r2SCAN meta-GGA gives ScMn4Al8 [I4/mmm] a quadrupole coupling size (Mn) of 26.1 MHz and a highest NQR line (Mn) of 7.82 MHz. r2SCAN meta-GGA gives Ca2Pd2Ag [C2/c] a quadrupole coupling size (Pd) of 186 MHz, a highest NQR line (Pd) of 50.8 MHz, a field gradient Vzz (Ag) of -8.57 ×10²¹ V/m² and a field gradient's asymmetry (Ag) of 0.18. r2SCAN meta-GGA predicts that vanadium monoboride (VB) [I4_1/amd] has a quadrupole coupling size (B) of 0.131 MHz and a highest NQR line (B) of 0.066 MHz. r2SCAN meta-GGA gives CaBeAsH [R-3m] a quadrupole coupling size (As) of 50.1 MHz, a highest NQR line (As) of 25.1 MHz, a field gradient Vzz (H) of 0.54 ×10²¹ V/m², a field gradient's asymmetry (H) of 0.00, a quadrupole coupling size (H) of 0.038 MHz and a highest NQR line (H) of 0.028 MHz. r2SCAN meta-GGA predicts that CaY2GaN [P4/mmm] has a quadrupole coupling size (N) of 0.082 MHz and a highest NQR line (N) of 0.061 MHz. r2SCAN meta-GGA predicts that Zr2TiSi2 [P4/mbm] has a quadrupole coupling size (Ti) of 2.45 MHz, a highest NQR line (Ti) of 0.526 MHz, a field gradient Vzz (Si) of 2.08 ×10²¹ V/m² and a field gradient's asymmetry (Si) of 0.20. r²SCAN+rVV10 predicts that Rb8HBr3Cl4 [R-3m] has a quadrupole coupling size (Br) of 6.45 MHz and a highest NQR line (Br) of 3.23 MHz. r²SCAN+U gives La2MgWO6 [P-1] a quadrupole coupling size (Mg) of 3.42 MHz, a highest NQR line (Mg) of 0.963 MHz, a field gradient Vzz (W) of -18.2 ×10²¹ V/m² and a field gradient's asymmetry (W) of 0.62. r2SCAN meta-GGA predicts that monoclinic scandium oxyfluoride [P2_1/c] has a quadrupole coupling size (O) of 0.470 MHz, a highest NQR line (O) of 0.137 MHz, a field gradient Vzz (F) of -3.69 ×10²¹ V/m² and a field gradient's asymmetry (F) of 1. r2SCAN meta-GGA gives Li7N2H [R-3m] a quadrupole coupling size (H) of 0.0051 MHz and a highest NQR line (H) of 0.0039 MHz. r²SCAN+rVV10 predicts that Ba2ZnGa [R3m] has a quadrupole coupling size (Ga) of 1.21 MHz and a highest NQR line (Ga) of 0.604 MHz. r2SCAN meta-GGA predicts that BaMgAu2In [I-4m2] has a quadrupole coupling size (Mg) of 1.64 MHz, a highest NQR line (Mg) of 0.493 MHz, a field gradient Vzz (In) of -3.93 ×10²¹ V/m², a field gradient's asymmetry (In) of 0.00, a quadrupole coupling size (In) of 73.4 MHz and a highest NQR line (In) of 12.2 MHz. r2SCAN meta-GGA gives La3CoWO6S3 [P6_3/m] a quadrupole coupling size (Co) of 20.4 MHz, a highest NQR line (Co) of 4.37 MHz, a field gradient Vzz (W) of -48.8 ×10²¹ V/m², a field gradient's asymmetry (W) of 0.00, a field gradient Vzz (O) of 3.70 ×10²¹ V/m² and a field gradient's asymmetry (O) of 0.92. r²SCAN+U predicts that FeAmTeO6 [P-31c] has a quadrupole coupling size (O) of 6.02 MHz and a highest NQR line (O) of 1.72 MHz. r²SCAN+U+rVV10 gives Cs2MnI5 [P4/mmm] a quadrupole coupling size (Mn) of 18.7 MHz and a highest NQR line (Mn) of 5.60 MHz. r²SCAN+rVV10 gives CuAu-I In0.5Al0.5As a quadrupole coupling size (Al) of 2.32 MHz, a highest NQR line (Al) of 0.697 MHz, a field gradient Vzz (As) of -2.55 ×10²¹ V/m², a field gradient's asymmetry (As) of 0.50, a quadrupole coupling size (As) of 19.2 MHz and a highest NQR line (As) of 9.97 MHz.